Calculated properties

According to MS-B86bl, Ti5CrN6 (space group C2/m) (remark: not the ground state) has a density of states within about 0.4 eV of the Fermi level of 0.391 states/eV per atom, a spin polarisation near the Fermi level of 0.97 % and a largest spin moment on one atom of 2.353 μB. According to BEEF-vdW, Ni substituting for Si (site 2 of 3) in Mg9Si5 (space group P63/m) (1 in 10) has a density of states within about 0.4 eV of the Fermi level of 0.249 states/eV per atom. According to SCAN+rVV10, Al(Ti) in TiS (space group No. 187) (substitution level 1/18) has a density of states within about 0.4 eV of the Fermi level of 0.321 states/eV per atom. According to GGA-PBEsol, Mo4ZrHf3Si4 (space group No. 6) has a density of states within about 0.4 eV of the Fermi level of 0.457 states/eV per atom and an energy of mixing from HfMoSi and ZrMoSi in the Pnma structure of 0.411 meV/atom. At the r2SCAN meta-GGA level, Sb(Ge) (4-fold site) in ZnAu4Ba2Ge3 (space group No. 115) (doped with 16.7% antimony) shows a density of states within about 0.4 eV of the Fermi level of 0.432 states/eV per atom. At the HSE06 hybrid DFT level, Al2GaPt4Y (space group No. 166) shows a density of states within about 0.4 eV of the Fermi level of 0.204 states/eV per atom. According to GGA-PBEsol, Sn7GaSi6Ge10 (space group No. 1) (dopants on nearby sites) (remark: doubtful) has a density of states within about 0.4 eV of the Fermi level of 0.131 states/eV per atom and an interaction energy of the pair (negative for attraction) of 0.190 eV. At the optB86b-vdW level, W3Ta4 (space group No. 166) shows a density of states within about 0.4 eV of the Fermi level of 0.837 states/eV per atom. At the optB88-vdW level, Ga(Pt) (next to 3 Pt and 3 Te) in Pt2Te3 (space group No. 12) (substitution level 1/12) shows a density of states within about 0.4 eV of the Fermi level of 0.350 states/eV per atom. At the MS0 level, Pd(i)^0 in Sn2AuPd3Sb6 (space group No. 148) (supercell of 24 atoms) shows a density of states within about 0.4 eV of the Fermi level of 0.404 states/eV per atom. At the r2SCAN+rVV10+SOC level, Sn(V) in VTa5CN5 (space group No. 156) (substitution level 1/4) shows a density of states within about 0.4 eV of the Fermi level of 0.325 states/eV per atom. At the HISS level, Sb(Pd)^0 in Cu4PdSb (space group No. 216) (supercell of 24 atoms) shows a density of states within about 0.4 eV of the Fermi level of 0.192 states/eV per atom. According to r2SCAN+SOC, I(Br) (site 1 of 2) in Sc4BBr3Cl2 (space group No. 2) (substitution level 1/9) has a density of states within about 0.4 eV of the Fermi level of 0.379 states/eV per atom. According to r2SCAN meta-GGA, Cu(Pt) in Sn4PdPt (space group No. 123) (substitution level 1/4) has a density of states within about 0.4 eV of the Fermi level of 0.347 states/eV per atom. According to r2SCAN meta-GGA, a neutral H interstitial in PtNi4 (space group I4/m) (30-atom cell) has a density of states within about 0.4 eV of the Fermi level of 1.095 states/eV per atom, a spin polarisation near the Fermi level of -72.63 %, a net spin moment of the cell of 20.69 μB and a largest spin moment on one atom of 0.850 μB. At the GGA-PBEsol level, Sb(Pd)^0 in Pd2ZrSb (space group No. 194) (supercell of 32 atoms) shows a density of states within about 0.4 eV of the Fermi level of 0.449 states/eV per atom. At the HISS level, MnCo2Bi3S6 (space group C2/m) shows a density of states within about 0.4 eV of the Fermi level of 0.184 states/eV per atom, a spin polarisation near the Fermi level of 36.22 % and a largest spin moment on one atom of 4.147 μB. At the r2SCAN+rVV10 level, Cu(Al)^0 (next to 8 Cu and 4 Ni) in Al2Cu5Ni (space group No. 123) (supercell of 32 atoms) shows a density of states within about 0.4 eV of the Fermi level of 0.362 states/eV per atom. According to DFT-LDA, Zr5Si3N (space group No. 162) has a density of states within about 0.4 eV of the Fermi level of 0.455 states/eV per atom. At the GGA-PBEsol level, Cd(Cr) in Cr3Ge (space group No. 223) (substitution level 1/24) shows a density of states within about 0.4 eV of the Fermi level of 0.808 states/eV per atom, a spin polarisation near the Fermi level of 0.37 %, a net spin moment of the cell of 0.781 μB and a largest spin moment on one atom of 0.416 μB. At the DFT-LDA level, AlCu2Ni3 (space group No. 147) shows a density of states within about 0.4 eV of the Fermi level of 0.917 states/eV per atom. At the r2SCAN meta-GGA level, Vac(Pd)^0 (site 3 of 5) in CuAg3Pd12 (space group No. 123) (supercell of 32 atoms) shows a density of states within about 0.4 eV of the Fermi level of 0.929 states/eV per atom. According to r2SCAN meta-GGA, As(Fe) (site 2 of 2) in hexagonal FeBaO3 (substitution level 1/6) has a density of states within about 0.4 eV of the Fermi level of 0.197 states/eV per atom, a spin polarisation near the Fermi level of -93.61 %, a net spin moment of the cell of 17 μB and a largest spin moment on one atom of 3.848 μB. According to r2SCAN meta-GGA, Vac(Hf)^0 (site 1 of 2) in SnHf4C2As (space group No. 187) (supercell of 32 atoms) has a density of states within about 0.4 eV of the Fermi level of 0.381 states/eV per atom. According to HSE06 hybrid DFT, Al2Au7Mg (space group No. 69) has a density of states within about 0.4 eV of the Fermi level of 0.249 states/eV per atom. At the r2SCAN meta-GGA level, AlInPt2Mg4 (space group No. 187) shows a density of states within about 0.4 eV of the Fermi level of 0.283 states/eV per atom. According to HSEsol, Hf(Mg)^0 in HfSc2Mg (space group No. 123) (supercell of 48 atoms) has a density of states within about 0.4 eV of the Fermi level of 0.791 states/eV per atom. At the GGA-PBEsol level, InCu8 (space group No. 71) shows a density of states within about 0.4 eV of the Fermi level of 0.307 states/eV per atom. At the r2SCAN+SOC level, Zr15TiCo8 (space group Imm2) shows a density of states within about 0.4 eV of the Fermi level of 1.042 states/eV per atom. According to HSE06 hybrid DFT, Al5Ag4Ca2 (space group No. 69) has a density of states within about 0.4 eV of the Fermi level of 0.262 states/eV per atom. At the r2SCAN meta-GGA level, Vac(Pu)^0 in PuO (space group No. 166) (supercell of 28 atoms) (remark: doubtful) shows a density of states within about 0.4 eV of the Fermi level of 0.756 states/eV per atom and a spin polarisation near the Fermi level of -4.51 %. At the HSE06 hybrid DFT level, Ta(Mo) (site 2 of 3) in Mo3TiS2Se6 (space group No. 156) (substitution level 1/12) shows a density of states within about 0.4 eV of the Fermi level of 0.132 states/eV per atom.